Calculated properties

Task: estimate the r2SCAN with HSE06 band edges result for a Fe_Cu center in copper gallium aluminum selenide (Cu3GaAl2Se6) [C2] (2a position with (x, y, z) = (0, 0, 0)).
Answer: unpaired electrons (charge +1) 4 and unpaired electrons (charge 0) 3

Task: estimate the r2SCAN with HSE06 band edges result for an O_i center in orthorhombic In2Ba2O5 (remark: further charges may be stable).
Answer: unpaired electrons (charge -1) 1 and unpaired electrons (charge -2) 0.00

Task: estimate the r2SCAN+rVV10 with HSE06 band edges result for C on Sb's site in orthorhombic Sb2Se3 [Pnma] (site 4c at 0.36 0.25 0.96).
Answer: unpaired electrons (charge +1) 0.00, unpaired electrons (charge 0) 1 and unpaired electrons (charge -1) 0.00

Task: estimate the r2SCAN with HSE06 band edges result for a N_S center in orthorhombic GaAgS2 (4a position with (x, y, z) = (0.06, 0.61, 0.65)).
Answer: unpaired electrons (charge 0) 1 and unpaired electrons (charge -1) 0.00

Q: What does r2SCAN+rVV10 with HSE06 band edges give for a N_Se center in stannite CdAg2GeSe4 [I-42m]?
A: The unpaired electrons (charge 0) is 1 and the unpaired electrons (charge -1) is 0.00.

Task: estimate the r2SCAN with HSE06 band edges result for an Al_Ge center in thortveitite-type Sc2Ge2O7 [C2/m] (remark: further charges may be stable; The perfect crystal gains by a distortion that a defect or a carrier set off in another calculation, so it is probably unstable at 0 K, and these numbers are for the undistorted form).
Answer: unpaired electrons (charge +3) 0.00, unpaired electrons (charge +2) 1 and unpaired electrons (charge -1) 0.00

Q: What does r2SCAN+rVV10 with HSE06 band edges give for N on Se's site in Na3Tm2InSe6 [C2/m] (site 4i at 0.25 0 0.73)?
A: The unpaired electrons (charge +1) is 0.00, the unpaired electrons (charge 0) is 1 and the unpaired electrons (charge -1) is 0.00.

Task: estimate the r2SCAN with HSE06 band edges result for a Ni_Sn center in SnZn2SiN4 [Pmn2_1] (remark: further charges may be stable).
Answer: unpaired electrons (charge +1) 3, unpaired electrons (charge 0) 4, unpaired electrons (charge -1) 3 and unpaired electrons (charge -2) 2

Q: What does r2SCAN+rVV10 with HSE06 band edges give for a Co_Ge center in high-temperature GeS2 (4e Wyckoff site, (x, y, z) = (0.33, 0.15, 0.72))?
A: The unpaired electrons (charge +1) is 0.00, the unpaired electrons (charge 0) is 3, the unpaired electrons (charge -1) is 4 and the unpaired electrons (charge -2) is 3.

Q: What does r2SCAN+rVV10 with HSE06 band edges give for a V_N center in PtO2N2 [R-3m]?
A: The unpaired electrons (charge +1) is 0.00, the unpaired electrons (charge 0) is 1, the unpaired electrons (charge -1) is 0.00 and the unpaired electrons (charge -2) is 1.

Q: What does r2SCAN with HSE06 band edges give for interstitial Mg in Mg4HgS5 [R3m]?
A: The unpaired electrons (charge +2) is 0.00, the unpaired electrons (charge +1) is 1 and the unpaired electrons (charge 0) is 0.00.

Task: estimate the r2SCAN with HSE06 band edges result for a Fe_Mg center in strontium magnesium nitride (SrMg2N2) [P-3m1].
Answer: unpaired electrons (charge +4) 2, unpaired electrons (charge +3) 3, unpaired electrons (charge +2) 4, unpaired electrons (charge +1) 5 and unpaired electrons (charge 0) 4

Q: What does r2SCAN with HSE06 band edges give for a Sb_Te center in CaTe2O5 [P2_1/c] (4e Wyckoff site, (x, y, z) = (0.35, 0.14, 0.49))?
A: The unpaired electrons (charge +1) is 0.00, the unpaired electrons (charge 0) is 1 and the unpaired electrons (charge -1) is 0.00.

Task: estimate the r2SCAN with HSE06 band edges result for Sc on Mg's site in antifluorite Mg2Sn [Fm-3m].
Answer: unpaired electrons (charge +1) 0.00 and unpaired electrons (charge 0) 1

Task: estimate the r2SCAN with HSE06 band edges result for a Zr_La center in La2NBr2F [Ibam] (remark: further charges may be stable).
Answer: unpaired electrons (charge +1) 0.00 and unpaired electrons (charge 0) 1

Task: estimate the r2SCAN with HSE06 band edges result for Sn vacancy in half-Heusler HfNiSn [F-43m] (remark: further charges may be stable).
Answer: unpaired electrons (charge +2) 0.00 and unpaired electrons (charge +1) 1